First-principles data

Zn2InTaN4 [Pmn21], holes | r2SCAN+SOC | 300 K Seebeck coefficient when doped to 1e+18 carriers per cubic centimeter 540 μV K⁻¹ | 300 K Seebeck coefficient when doped to 1e+19 carriers per cubic centimeter 344 μV K⁻¹ | 300 K Seebeck coefficient when doped to 1e+20 carriers per cubic centimeter 167 μV K⁻¹ | 300 K Seebeck coefficient when doped to 1e+21 carriers per cubic centimeter 84 μV K⁻¹
ordered inverse spinel In2MgO4 [P4122, No. 91], holes | HSE06+SOC | 300 K Seebeck coefficient when doped to 1e+18 carriers per cubic centimeter 756 μV K⁻¹ | 300 K Seebeck coefficient when doped to 1e+19 carriers per cubic centimeter 558 μV K⁻¹ | 300 K Seebeck coefficient when doped to 1e+20 carriers per cubic centimeter 360 μV K⁻¹ | 300 K Seebeck coefficient when doped to 1e+21 carriers per cubic centimeter 170 μV K⁻¹
InAlSe2 [I4/mcm], holes | HSE06+SOC | 300 K Seebeck coefficient when doped to 1e+18 carriers per cubic centimeter 2 μV K⁻¹ | 300 K Seebeck coefficient when doped to 1e+19 carriers per cubic centimeter 3 μV K⁻¹ | 300 K Seebeck coefficient when doped to 1e+20 carriers per cubic centimeter 9 μV K⁻¹ | 300 K Seebeck coefficient when doped to 1e+21 carriers per cubic centimeter 35 μV K⁻¹
cubic Zr2Y2O7 [Fd-3m, No. 227], CB electrons | HSE06+SOC | 300 K Seebeck coefficient when doped to 1e+18 carriers per cubic centimeter -451 μV K⁻¹ | 300 K Seebeck coefficient when doped to 1e+19 carriers per cubic centimeter -258 μV K⁻¹ | 300 K Seebeck coefficient when doped to 1e+20 carriers per cubic centimeter -96 μV K⁻¹ | 300 K Seebeck coefficient when doped to 1e+21 carriers per cubic centimeter -24 μV K⁻¹
orthorhombic RbGeBr3 [Pna21, No. 33], holes | r2SCAN+SOC | 300 K Seebeck coefficient when doped to 1e+18 carriers per cubic centimeter 352 μV K⁻¹ | 300 K Seebeck coefficient when doped to 1e+19 carriers per cubic centimeter 168 μV K⁻¹ | 300 K Seebeck coefficient when doped to 1e+20 carriers per cubic centimeter 51 μV K⁻¹
monoclinic PdLa2CaO6 [P21/c, No. 14], CB electrons | HSE06+SOC | 300 K Seebeck coefficient when doped to 1e+18 carriers per cubic centimeter -689 μV K⁻¹ | 300 K Seebeck coefficient when doped to 1e+19 carriers per cubic centimeter -491 μV K⁻¹ | 300 K Seebeck coefficient when doped to 1e+20 carriers per cubic centimeter -298 μV K⁻¹ | 300 K Seebeck coefficient when doped to 1e+21 carriers per cubic centimeter -130 μV K⁻¹
ScAl(BO3)2 [R-3], holes | HSE06+SOC | 300 K Seebeck coefficient when doped to 1e+18 carriers per cubic centimeter 661 μV K⁻¹ | 300 K Seebeck coefficient when doped to 1e+19 carriers per cubic centimeter 463 μV K⁻¹ | 300 K Seebeck coefficient when doped to 1e+20 carriers per cubic centimeter 271 μV K⁻¹ | 300 K Seebeck coefficient when doped to 1e+21 carriers per cubic centimeter 120 μV K⁻¹
MgZnSe2 [P3m1], electrons | r2SCAN+SOC | 300 K Seebeck coefficient when doped to 1e+18 carriers per cubic centimeter -265 μV K⁻¹ | 300 K Seebeck coefficient when doped to 1e+19 carriers per cubic centimeter -101 μV K⁻¹ | 300 K Seebeck coefficient when doped to 1e+20 carriers per cubic centimeter -26 μV K⁻¹
Ca3SbAs [Pmmn], holes | r2SCAN+SOC (remark: The undoped crystal's own electrons and holes change the coefficient by 10 μV/K or more up to 10¹⁸ per cm³ at 900 K, and the second set's often at heavier doping and lower temperature too. Those values hang on the gap, and on giving electrons and holes the same relaxation time. r2SCAN usually makes a gap too narrow. HSE06 gives these bands a gap of 1.19 eV) | 300 K Seebeck coefficient when doped to 1e+18 carriers per cubic centimeter 456 μV K⁻¹ | 300 K Seebeck coefficient when doped to 1e+19 carriers per cubic centimeter 264 μV K⁻¹ | 300 K Seebeck coefficient when doped to 1e+20 carriers per cubic centimeter 107 μV K⁻¹ | 300 K Seebeck coefficient when doped to 1e+21 carriers per cubic centimeter 17 μV K⁻¹
triclinic NbRbO3, holes | HSE06+SOC | 300 K Seebeck coefficient when doped to 1e+18 carriers per cubic centimeter 692 μV K⁻¹ | 300 K Seebeck coefficient when doped to 1e+19 carriers per cubic centimeter 493 μV K⁻¹ | 300 K Seebeck coefficient when doped to 1e+20 carriers per cubic centimeter 294 μV K⁻¹ | 300 K Seebeck coefficient when doped to 1e+21 carriers per cubic centimeter 89 μV K⁻¹
monoclinic KSbB2O6 [Cc, No. 9], holes | r2SCAN+SOC (remark: The holes are so heavy that they may hop rather than move in bands, which the calculation assumes) | 300 K Seebeck coefficient when doped to 1e+18 carriers per cubic centimeter 708 μV K⁻¹ | 300 K Seebeck coefficient when doped to 1e+19 carriers per cubic centimeter 510 μV K⁻¹ | 300 K Seebeck coefficient when doped to 1e+20 carriers per cubic centimeter 314 μV K⁻¹ | 300 K Seebeck coefficient when doped to 1e+21 carriers per cubic centimeter 133 μV K⁻¹
tetragonal TlSe [I4/mcm], electrons | HSE06+SOC | 300 K Seebeck coefficient when doped to 1e+18 carriers per cubic centimeter -421 μV K⁻¹ | 300 K Seebeck coefficient when doped to 1e+19 carriers per cubic centimeter -230 μV K⁻¹ | 300 K Seebeck coefficient when doped to 1e+20 carriers per cubic centimeter -81 μV K⁻¹ | 300 K Seebeck coefficient when doped to 1e+21 carriers per cubic centimeter -39 μV K⁻¹
rhombohedral InSbSe2 [R-3m, No. 166], holes | HSE06+SOC | 300 K Seebeck coefficient when doped to 1e+18 carriers per cubic centimeter -1 μV K⁻¹ | 300 K Seebeck coefficient when doped to 1e+19 carriers per cubic centimeter 13 μV K⁻¹ | 300 K Seebeck coefficient when doped to 1e+20 carriers per cubic centimeter 77 μV K⁻¹ | 300 K Seebeck coefficient when doped to 1e+21 carriers per cubic centimeter 38 μV K⁻¹
tetragonal Zr8Y2O19 [P-4m2, No. 115], CB electrons | r2SCAN+SOC | 300 K Seebeck coefficient when doped to 1e+18 carriers per cubic centimeter -440 μV K⁻¹ | 300 K Seebeck coefficient when doped to 1e+19 carriers per cubic centimeter -242 μV K⁻¹ | 300 K Seebeck coefficient when doped to 1e+20 carriers per cubic centimeter -63 μV K⁻¹
BN [P-6m2], holes | r2SCAN+SOC | 300 K Seebeck coefficient when doped to 1e+18 carriers per cubic centimeter 722 μV K⁻¹ | 300 K Seebeck coefficient when doped to 1e+19 carriers per cubic centimeter 523 μV K⁻¹ | 300 K Seebeck coefficient when doped to 1e+20 carriers per cubic centimeter 324 μV K⁻¹ | 300 K Seebeck coefficient when doped to 1e+21 carriers per cubic centimeter 122 μV K⁻¹
tetragonal Zn2GeSiP4 [I-4, No. 82], holes | HSE06+SOC | 300 K Seebeck coefficient when doped to 1e+18 carriers per cubic centimeter 504 μV K⁻¹ | 300 K Seebeck coefficient when doped to 1e+19 carriers per cubic centimeter 314 μV K⁻¹ | 300 K Seebeck coefficient when doped to 1e+20 carriers per cubic centimeter 153 μV K⁻¹ | 300 K Seebeck coefficient when doped to 1e+21 carriers per cubic centimeter 46 μV K⁻¹
hexagonal Cs3B6H12S4Br [P63mc, No. 186], CB electrons | r2SCAN+SOC | 300 K Seebeck coefficient when doped to 1e+18 carriers per cubic centimeter -680 μV K⁻¹ | 300 K Seebeck coefficient when doped to 1e+19 carriers per cubic centimeter -482 μV K⁻¹ | 300 K Seebeck coefficient when doped to 1e+20 carriers per cubic centimeter -286 μV K⁻¹ | 300 K Seebeck coefficient when doped to 1e+21 carriers per cubic centimeter -113 μV K⁻¹
tetragonal BaSeS2 [P-421m, No. 113], holes | r2SCAN+SOC | 300 K Seebeck coefficient when doped to 1e+18 carriers per cubic centimeter 590 μV K⁻¹ | 300 K Seebeck coefficient when doped to 1e+19 carriers per cubic centimeter 394 μV K⁻¹ | 300 K Seebeck coefficient when doped to 1e+20 carriers per cubic centimeter 209 μV K⁻¹ | 300 K Seebeck coefficient when doped to 1e+21 carriers per cubic centimeter 85 μV K⁻¹
monoclinic Ba4Te2SeS [P2/m, No. 10], holes | HSE06+SOC | 300 K Seebeck coefficient when doped to 1e+18 carriers per cubic centimeter 419 μV K⁻¹ | 300 K Seebeck coefficient when doped to 1e+19 carriers per cubic centimeter 231 μV K⁻¹ | 300 K Seebeck coefficient when doped to 1e+20 carriers per cubic centimeter 97 μV K⁻¹ | 300 K Seebeck coefficient when doped to 1e+21 carriers per cubic centimeter 43 μV K⁻¹
Dion–Jacobson Nb2LaRbO7 [Imma, No. 74], holes | HSE06+SOC (remark: The holes are so heavy that they may hop rather than move in bands, which the calculation assumes) | 300 K Seebeck coefficient when doped to 1e+18 carriers per cubic centimeter 727 μV K⁻¹ | 300 K Seebeck coefficient when doped to 1e+19 carriers per cubic centimeter 529 μV K⁻¹ | 300 K Seebeck coefficient when doped to 1e+20 carriers per cubic centimeter 331 μV K⁻¹ | 300 K Seebeck coefficient when doped to 1e+21 carriers per cubic centimeter 142 μV K⁻¹
tetragonal MgCu2SiTe4 [I-42m, No. 121], CB electrons | HSE06+SOC | 300 K Seebeck coefficient when doped to 1e+18 carriers per cubic centimeter -423 μV K⁻¹ | 300 K Seebeck coefficient when doped to 1e+19 carriers per cubic centimeter -232 μV K⁻¹ | 300 K Seebeck coefficient when doped to 1e+20 carriers per cubic centimeter -90 μV K⁻¹ | 300 K Seebeck coefficient when doped to 1e+21 carriers per cubic centimeter -45 μV K⁻¹
orthorhombic Ag2GeO3 [P212121, No. 19], holes | HSE06+SOC | 300 K Seebeck coefficient when doped to 1e+18 carriers per cubic centimeter 604 μV K⁻¹ | 300 K Seebeck coefficient when doped to 1e+19 carriers per cubic centimeter 406 μV K⁻¹ | 300 K Seebeck coefficient when doped to 1e+20 carriers per cubic centimeter 212 μV K⁻¹ | 300 K Seebeck coefficient when doped to 1e+21 carriers per cubic centimeter 53 μV K⁻¹
tugtupite (AlBeNa4Si4O12Cl), CB electrons | HSE06+SOC | 300 K Seebeck coefficient when doped to 1e+18 carriers per cubic centimeter -406 μV K⁻¹ | 300 K Seebeck coefficient when doped to 1e+19 carriers per cubic centimeter -215 μV K⁻¹ | 300 K Seebeck coefficient when doped to 1e+20 carriers per cubic centimeter -70 μV K⁻¹
rhombohedral Ga2HgSe2 [R-3m, No. 166], holes | HSE06+SOC | 300 K Seebeck coefficient when doped to 1e+18 carriers per cubic centimeter 468 μV K⁻¹ | 300 K Seebeck coefficient when doped to 1e+19 carriers per cubic centimeter 273 μV K⁻¹ | 300 K Seebeck coefficient when doped to 1e+20 carriers per cubic centimeter 105 μV K⁻¹ | 300 K Seebeck coefficient when doped to 1e+21 carriers per cubic centimeter 50 μV K⁻¹
tetragonal InAuTe2 [I-42m, No. 121], CB electrons | r2SCAN+SOC | 300 K Seebeck coefficient when doped to 1e+18 carriers per cubic centimeter -343 μV K⁻¹ | 300 K Seebeck coefficient when doped to 1e+19 carriers per cubic centimeter -161 μV K⁻¹ | 300 K Seebeck coefficient when doped to 1e+20 carriers per cubic centimeter -79 μV K⁻¹ | 300 K Seebeck coefficient when doped to 1e+21 carriers per cubic centimeter -28 μV K⁻¹
Ag2GeTeO6 [R3], holes | r2SCAN+SOC (remark: The undoped crystal's own electrons and holes change the coefficient by 10 μV/K or more up to 10¹⁸ per cm³ at 600 K and up to 10¹⁹ at 900 K, and the second set's often at heavier doping and lower temperature too. Those values, of which some even have their sign reversed, hang on the gap, and on giving electrons and holes the same relaxation time. r2SCAN usually makes a gap too narrow. HSE06 gives these bands a gap of 1.97 eV) | 300 K Seebeck coefficient when doped to 1e+18 carriers per cubic centimeter 747 μV K⁻¹ | 300 K Seebeck coefficient when doped to 1e+19 carriers per cubic centimeter 549 μV K⁻¹ | 300 K Seebeck coefficient when doped to 1e+20 carriers per cubic centimeter 351 μV K⁻¹ | 300 K Seebeck coefficient when doped to 1e+21 carriers per cubic centimeter 160 μV K⁻¹
tetragonal BaC2 [I4/mmm, No. 139], CB electrons | HSE06+SOC | 300 K Seebeck coefficient when doped to 1e+18 carriers per cubic centimeter -481 μV K⁻¹ | 300 K Seebeck coefficient when doped to 1e+19 carriers per cubic centimeter -285 μV K⁻¹ | 300 K Seebeck coefficient when doped to 1e+20 carriers per cubic centimeter -113 μV K⁻¹ | 300 K Seebeck coefficient when doped to 1e+21 carriers per cubic centimeter -28 μV K⁻¹
tetragonal Sr5Se4S [I4/mmm, No. 139], CB electrons | r2SCAN+SOC | 300 K Seebeck coefficient when doped to 1e+18 carriers per cubic centimeter -491 μV K⁻¹ | 300 K Seebeck coefficient when doped to 1e+19 carriers per cubic centimeter -296 μV K⁻¹ | 300 K Seebeck coefficient when doped to 1e+20 carriers per cubic centimeter -120 μV K⁻¹ | 300 K Seebeck coefficient when doped to 1e+21 carriers per cubic centimeter -33 μV K⁻¹
tetragonal AlAgGeSe4 [I-4, No. 82], CB electrons | r2SCAN+SOC | 300 K Seebeck coefficient when doped to 1e+18 carriers per cubic centimeter -445 μV K⁻¹ | 300 K Seebeck coefficient when doped to 1e+19 carriers per cubic centimeter -254 μV K⁻¹ | 300 K Seebeck coefficient when doped to 1e+20 carriers per cubic centimeter -102 μV K⁻¹ | 300 K Seebeck coefficient when doped to 1e+21 carriers per cubic centimeter -48 μV K⁻¹
reidite (ZrSiO4), CB electrons | HSE06+SOC (remark: The electrons are so heavy that they may hop rather than move in bands, which the calculation assumes) | 300 K Seebeck coefficient when doped to 1e+18 carriers per cubic centimeter -801 μV K⁻¹ | 300 K Seebeck coefficient when doped to 1e+19 carriers per cubic centimeter -603 μV K⁻¹ | 300 K Seebeck coefficient when doped to 1e+20 carriers per cubic centimeter -404 μV K⁻¹ | 300 K Seebeck coefficient when doped to 1e+21 carriers per cubic centimeter -204 μV K⁻¹
triclinic C14H16N2O8Zn [P-1, No. 2], CB electrons | HSE06+SOC | 300 K Seebeck coefficient when doped to 1e+18 carriers per cubic centimeter -618 μV K⁻¹ | 300 K Seebeck coefficient when doped to 1e+19 carriers per cubic centimeter -420 μV K⁻¹ | 300 K Seebeck coefficient when doped to 1e+20 carriers per cubic centimeter -224 μV K⁻¹ | 300 K Seebeck coefficient when doped to 1e+21 carriers per cubic centimeter -48 μV K⁻¹
tetragonal In2SeS2 [I41md, No. 109], holes | r2SCAN+SOC | 300 K Seebeck coefficient when doped to 1e+18 carriers per cubic centimeter 633 μV K⁻¹ | 300 K Seebeck coefficient when doped to 1e+19 carriers per cubic centimeter 437 μV K⁻¹ | 300 K Seebeck coefficient when doped to 1e+20 carriers per cubic centimeter 263 μV K⁻¹ | 300 K Seebeck coefficient when doped to 1e+21 carriers per cubic centimeter 130 μV K⁻¹